Computed values

(010)-oriented HfTi2N3 surface in C2/c, film 9.2 angstroms in thickness; PBEsol; mean nearest-neighbor separation: 2.070 Å; film thickness (nucleus to nucleus): 7.498 Å; minimum atomic pair distance r_min: 2.016 Å
HfSnO4 in P21/m, (001) surface, 13.6 Å film; r²SCAN; mean nearest-neighbor separation: 2.053 Å; film thickness (nucleus to nucleus): 11.78 Å; minimum atomic pair distance r_min: 2.011 Å
titania(B) in C2/m, (100) facet, film 11.8 angstroms in thickness; PBE; mean nearest-neighbor separation: 1.848 Å; film thickness (nucleus to nucleus): 10.15 Å; minimum atomic pair distance r_min: 1.729 Å
AlB2N3 in I-4m2, (100) surface, 4.1 Å film; PBEsol; mean nearest-neighbor separation: 1.580 Å; film thickness (nucleus to nucleus): 2.832 Å; minimum atomic pair distance r_min: 1.511 Å
ZrPtSi2 in Pmn21, (100) surface, 6.1 Å film; LDA; mean nearest-neighbor separation: 2.527 Å; film thickness (nucleus to nucleus): 4.306 Å; minimum atomic pair distance r_min: 2.433 Å
(10-10)-oriented LiBaBi surface in P-62m, film 7.3 angstroms in thickness; PBE; mean nearest-neighbor separation: 3.201 Å; film thickness (nucleus to nucleus): 6.103 Å; minimum atomic pair distance r_min: 2.933 Å
(11-20)-oriented InGaNSb surface in R3m, film 5.8 angstroms in thickness; PBEsol; mean nearest-neighbor separation: 2.134 Å; film thickness (nucleus to nucleus): 4.887 Å; minimum atomic pair distance r_min: 1.849 Å
(11-20)-oriented MgCd2PAs surface in P3m1, film 4.2 angstroms in thickness; PBEsol; mean nearest-neighbor separation: 2.597 Å; film thickness (nucleus to nucleus): 2.908 Å; minimum atomic pair distance r_min: 2.550 Å
(110)-oriented YPtZn surface in I4mm, film 12.4 angstroms in thickness; PBEsol; mean nearest-neighbor separation: 2.725 Å; film thickness (nucleus to nucleus): 10.23 Å; minimum atomic pair distance r_min: 2.568 Å
PdNiSi in Amm2, (010) surface, 5.6 Å film; PBEsol; mean nearest-neighbor separation: 2.312 Å; film thickness (nucleus to nucleus): 3.677 Å; minimum atomic pair distance r_min: 2.245 Å
beta-PbO in Pbcm, sheet, 1 layer; PBE+D3(BJ); mean nearest-neighbor separation: 2.240 Å; out-of-plane distance between the outermost atoms: 2.725 Å; lattice constant a: 4.764 Å; b: 5.615 Å
(110)-oriented PdAu surface in P4/nmm, film 6.1 angstroms in thickness; PBE; mean nearest-neighbor separation: 2.805 Å; film thickness (nucleus to nucleus): 4.108 Å; minimum atomic pair distance r_min: 2.762 Å
(0001)-oriented FeCo2 surface in P-3m1, film 6.2 angstroms in thickness; PBE; mean nearest-neighbor separation: 2.491 Å; film thickness (nucleus to nucleus): 4.048 Å; minimum atomic pair distance r_min: 2.491 Å
(11-20)-oriented InAl2Sb3 surface in P3m1, film 4.5 angstroms in thickness; PBE; mean nearest-neighbor separation: 2.676 Å; film thickness (nucleus to nucleus): 3.118 Å; minimum atomic pair distance r_min: 2.639 Å
(10-10)-oriented Ir2AlSi2 surface in P-3m1, film 3.6 angstroms in thickness; PBEsol; mean nearest-neighbor separation: 2.342 Å; film thickness (nucleus to nucleus): 2.273 Å; minimum atomic pair distance r_min: 2.305 Å
vacancy-ordered double perovskite cesium hexachlorotungstate(IV), (110) facet, film 10.7 angstroms in thickness; r²SCAN; mean nearest-neighbor separation: 2.645 Å; film thickness (nucleus to nucleus): 10.57 Å; minimum atomic pair distance r_min: 2.354 Å